Computed values

formula	symmetry	system	theory	remark	result
TiO2 (anatase, 16 f.u.) with In on 1 of the Ti sites and Cl on 1 of the O sites	-	lowest-energy ordering sampled, stress-free Pm structure	DD-PBE0 on r2SCAN+rVV10 geometries	not checked against measurements	calculated band gap E_g 3.54 eV
alpha-Al2O3	R-3c, rhombohedral	carbon-germanium pair (C_O–Ge_Al), lowest-energy configuration for each charge state	DFT-HSE06	the supercell may bias an open shell's anisotropy; not checked against measurements	ΔE^f (q = 0, hydrostatic, ΔV/V_0 = -1.5%) 170 meV; ΔE^f (q = 0, hydrostatic, ΔV/V_0 = +1.5%) -165 meV; E_form(ε_biax = -2%) − E_form(ε_biax = 0), (001) plane, q = 0 393 meV; E_form(ε_biax = +2%) − E_form(ε_biax = 0), (001) plane, q = 0 -388 meV; ΔE_form (-1% strain, uniaxial stress ∥ [100], q = 0, most stable orientation) 53 meV; ΔE_form (+1% strain, uniaxial stress ∥ [100], q = 0, most stable orientation) -85 meV
amorphous Ga-Zn oxide (Ga:Zn = 1:1)	-	Zn atom (bonded to 4 O at 1.94 to 2.05 Å), defect-free, quenched sample 7	DFT-r2SCAN	such values missed their lab check; a learned potential made the glass	zinc-67 quadrupolar coupling C_Q 22.7 MHz; quadrupole asymmetry parameter η 0.55
zincblende SiC	-	gold-for-silicon substitution (Au_Si), spin-polarized, total moment 2 μB at charge state +1 and 3 μB at charge state 0	DD-r2SCAN	such values missed their lab check	E_em for electron capture at q = +1 (vertical, if radiative) 1.71 eV; vertical absorption energy for exciting an electron from the defect at charge 0 to the conduction band 2.16 eV; vertical luminescence energy for valence-band hole capture, initial defect charge 0 0.44 eV; vertical photoionization energy for hole emission from charge state +1 0.89 eV
a Si dangling bond (backed by three O) with added SH near the interface of nitrided SiO2 on Si(001)	-	5.9 Å into the amorphous SiO2 from interface 1	HISS	one site in one model; the site was built around H, so may be tight; a lower structure may be missing; not checked against measurements	dissociation energy into the defect plus a free SH radical (positive if bound), charge 0 conserved 2.37 eV; binding energy (positive if bound) relative to a free SH radical, Fermi level at the VBM of Si 1.99 eV; binding energy of SH relative to the free radical (positive = bound), Fermi energy at the Si gap centre 2.37 eV; binding energy (positive if bound) relative to a free SH radical, Fermi level at the CBM of Si 2.37 eV
monoclinic HfO2	P21/c	Al on Hf's site next to La on Hf's site, in its lowest form at each charge	DD-r2SCAN	not checked against measurements	lowest diagonal component of the elastic dipole tensor in its principal axes, for charge state -2 and a Fermi level at the valence band edge (positive if it swells the crystal) 0.9 eV; intermediate principal value of the elastic dipole tensor (positive = expansive) for charge state -2, Fermi level at the VBM 11.5 eV; largest eigenvalue of the defect force-dipole tensor at charge -2, with the Fermi level at the valence band edge (positive when the defect expands the lattice) 26.8 eV
bare Cu(111)	-	surface Cu atom (bonded to 9 Cu, and to Cl of the adsorbate; level with the adsorbate-free surface's top heavy atom; one of 3 alike) beside reacted WO2Cl2 (split into ClO2W (on Cu) and Cl (on Cu)), coverage 1.14 per nm²	r2SCAN on r2SCAN+rVV10 geometries	other products may be lower	initial-state Bader charge of Cu (no core hole) 0.15 e; Bader charge on core-ionised Cu, counting the hole's positive charge 0.65 e; CLS_max − CLS_min for Cu 2p3/2 over like atoms (initial state) 0.07 eV
AlH3F adsorbed on Al-terminated D023-ZrAl3(110)	-	-	rev-vdW-DF2	-	d_min(Al_ads-Al_surf) 2.62 Å; nearest surface Zr distance from adsorbate Al 2.98 Å; nearest surface Al distance from adsorbate F 1.90 Å; nearest surface Al distance from adsorbate H 1.75 Å; nearest surface Zr distance from adsorbate H 1.99 Å; intra-adsorbate Al–F bond length 1.83 Å
diamond-cubic Ge	Fd-3m	Au on Ge's site, at the measured lattice, charge -1, atom: Ge with 3 Ge at 2.42 to 2.45 Å and 1 Au at 2.43 Å, 2.4 Å from the defect	PBEsol ΔSCF on r2SCAN geometries	such values missed their lab check; the ground state's spin is unsure; one k-point can split like atoms by about 0.3 eV; less sure, as charge may have moved towards the hole	change in germanium 2p binding energy from its perfect-crystal value -0.69 eV
decomposition of CH3CH2OH* to CH2CH2OH* + H* on the (110) surface of molybdenum precovered with ethylbenzene at 1.7 molecules per square nanometer	-	1.75 nm² cell, PhEt: ethylbenzene	harmonic transition-state theory on RPBE//rev-vdW-DF2	the search may have missed a lower arrangement of the layer; any barrier to entering the layer is left out	log10 of the reactive sticking probability at 300 °C, assuming no blocking by the layer -14.0
CdTe	-	chromium-for-cadmium substitution (Cr_Cd)	r2SCAN+rVV10	-	closest chromium–tellurium distance, charge state +1 2.68 Å; off-center displacement of Cr (charge state +1) 0.04 Å; closest chromium–tellurium distance, charge state 0 2.71 Å; off-center displacement of Cr (charge state 0) 0.03 Å
antiparallel GeI2 homobilayer with the stacking sequence AbC CbA	-	atomic planes listed from the bottom, A/B/C for anions and a/b/c for cations	optB86b-vdW	not checked against measurements; sensitive to the choice of valence shells	energy referenced to the AbC AcB stacking order 78.73 meV per unit cell; perpendicular distance between facing atomic planes of neighbouring layers 4.050 Å
ordered Hf0.5Zr0.5O2	Pc, monoclinic	strontium-for-hafnium substitution (Sr_Hf), spin-polarized, total moment 2 μB at charge state +2 and 1 μB at charge state +1	DD-r2SCAN	the same atoms are lower as another defect; such values missed their lab check	effective phonon energy ħΩ in charge state +2, along the +2/+1 configuration coordinate 28 meV; energy released on relaxing charge state +1 from the equilibrium geometry of charge state +2 to its own 1.55 eV; S (q = +1, from the q = +2 geometry) 48; effective phonon energy ħΩ in charge state +1, along the +2/+1 configuration coordinate 29 meV; emission bandwidth at 0 K for electron capture by a center of charge +2 0.60 eV
the reaction CHCHNH2* → CHCHNH* + H* on Al-terminated NiAl(100)	-	-	RPBE//rev-vdW-DF2	not checked against measurements	reaction energy at infinite separation of the adsorbed species -0.38 eV
HfN	Fm-3m, cubic	free-standing [110] nanowire (d = 1.28 nm), 36 atoms/cell, cell formula Hf18N18	DFT-r2SCAN	this method missed its lab check on elements' work functions; magnetic here, unlike the bulk, perhaps spuriously	WF 3.66 eV
amorphous In-Ga oxide (In:Ga = 2:1)	-	O atom (bonded to 2 In and 1 Ga; 3.05 Å from the defect) at an O vacancy holding two H (charge 0; as two H on metals; the missing O was bonded to 1 In and 2 Ga; nearest metals Ga at 2.0 Å, Ga at 2.1 Å, In at 2.4 Å, In at 2.9 Å and Ga at 3.6 Å)	HSE06 on r2SCAN geometries	such values missed their lab check; a learned potential made the glass	¹⁷O NMR quadrupolar coupling parameter C_Q 4.85 MHz